{"formula": "Bi4S4BrCl3", "sg": "Pm", "xc": "HSE", "remark": "doubtful: it includes the strain energy of another functional's geometry", "alloy formation enthalpy from the Pnma parent compounds BiSBr and BiSCl [meV/atom]": 1.583}
{"formula": "Bi2S2BrCl", "sg": "Pmn21", "xc": "PBE+D3", "remark": "doubtful: it includes the strain energy of another functional's geometry", "alloy formation enthalpy from the Pnma parent compounds BiSBr and BiSCl [meV/atom]": 1.767}